Computed values

compound & space group & case & theory & remark & result \\
\hline
Se$_{4}$Sn$_{2}$Te$_{2}$Ti & C2/m, monoclinic & under 6 GPa & r²SCAN+D3(BJ) & - & density of states N(E) averaged over approximately E$_{F}$ ± 0.2 eV 0.328 states/eV per atom \\
BaH$_{3}$Sn$_{3}$Sr$_{2}$Tl$_{3}$ & R3, rhombohedral & - & GGA-PBEsol & - & incompressibility 36 GPa \\
MgTa2O6 & C2/m & - & HSE06 & - & ΔE$_{f}$ -2.89 eV/atom \\
Al$_{2}$As$_{3}$In$_{3}$Sb$_{2}$ & R3m, rhombohedral & - & TASK & - & CBM effective mass 0.07 m_e \\
Zn2SiS4 & Fd-3m & - & BEEF-vdW & - & directionally averaged hole effective mass (harmonic mean) 0.582 m_e; arithmetic mean of the Voigt and Reuss shear moduli 29.06 GPa; modulus of elasticity (Hill average) 77.84 GPa; single-crystal elastic constant C11 100.5 GPa; single-crystal elastic constant C12 70.91 GPa; single-crystal elastic constant C44 45.57 GPa \\
Cd$_{2}$PbSTe$_{3}$Zn & Amm2, orthorhombic & - & r²SCANh+SOC & - & calculated E$_{g}$ (direct) 0.859 eV \\
Cu$_{3}$V & Pm$\bar{3}$m, cubic & - & SCAN & - & ΔE$_{f}$ 0.16 eV/atom \\
Hf$_{2}$IrMg & Fm$\bar{3}$m, cubic & - & r²SCAN & - & ΔE$_{f}$ -0.37 eV/atom \\
AlN$_{2}$STi$_{4}$ & P$\bar{6}$m2, hexagonal & - & rSCAN & - & ΔE$_{f}$ -1.54 eV/atom \\
C$_{3}$Si$_{2}$Ta & P3m1, trigonal & - & r²SCAN & - & cell parameter a 3.164 angstrom; lattice parameter c 8.050 angstrom; calculated density 6.500 g cm⁻³; ⟨d$_{NN}$⟩ 1.931 angstrom; smallest first-neighbour distance of carbon 1.905 angstrom; maximum first-shell bond length around carbon 2.163 angstrom \\
Hf$_{2}$MoPd & P4/mmm, tetragonal & - & HISS & - & density of states N(E) averaged over approximately E$_{F}$ ± 0.2 eV 0.474 states/eV per atom; mean carrier speed at the Fermi energy 5.581 10⁵ m/s \\
fergusonite LaNbO$_{4}$ & C2/c, monoclinic & uniaxial [001] strain of +1.6% & WC & - & strain energy per atom 1.625 meV atom⁻¹; σ (uniaxial, tension positive) 2.346 GPa \\
S$_{6}$WZr$_{2}$ & C2/m, monoclinic & - & GGA-PBEsol & - & density of states N(E) averaged over approximately E$_{F}$ ± 0.2 eV 0.548 states/eV per atom \\
BrCs$_{2}$IO$_{8}$ & I$\bar{4}$m2, tetragonal & biaxial ε$_{∥}$ = +0.5%, (001) plane & r²SCAN+D3(BJ)-ATM & - & V/N 21.0 Å³ per atom \\
Br$_{4}$CsCu$_{2}$Li & I222, orthorhombic & uniaxial [100] strain of +0.5% & GGA-PBEsol & - & V/N 30.9 Å³ per atom \\
BPPt$_{4}$ & P4/mmm, tetragonal & - & HSEsol & - & calculated E$_{g}$ 0.00 eV \\
CHfN$_{3}$Ti$_{3}$ & P4mm, tetragonal & - & r²SCAN & - & V/N 10.3 Å³ per atom \\
AgCdLaP$_{2}$ & P3m1, trigonal & - & PET-OMat-S (machine-learned potential) & - & single-crystal elastic constant C44 24.94 GPa; Hill-averaged Poisson ratio 0.290; polycrystalline longitudinal sound velocity 4.369 km s⁻¹; polycrystalline shear wave velocity 2.375 km s⁻¹; Debye temperature from elastic constants 278.6 K \\
As$_{2}$In$_{5}$N$_{2}$P & R3m, rhombohedral & ε$_{biax}$ = +2.4% in the (0001) plane, all other strains zero & r²SCAN & - & calculated E$_{g}$ 0.00 eV \\
Ba3Ti2Te6 & I4/mmm & - & GGA-PBEsol & without LO-TO splitting & highest optical phonon frequency at Γ 254 cm⁻¹ \\
MoTi3CN3 & No. 25 & - & HSE06 & doubtful: it includes the strain energy of another functional's geometry & ΔE$_{f}$ -1.28 eV/atom \\
GaRh$_{2}$Zn & P4/mmm, tetragonal & - & PET-MAD-S 1.6 (machine-learned potential) & without LO-TO splitting & highest optical phonon frequency at Γ 235 cm⁻¹ \\
HfNbSe$_{4}$ & P2/m, monoclinic & - & rVV10 & - & V/N 24.0 Å³ per atom \\
AsB$_{4}$PSb$_{2}$ & Amm2, orthorhombic & biaxial ε$_{∥}$ = -1.5%, (010) plane & r²SCAN & - & V/N 14.9 Å³ per atom \\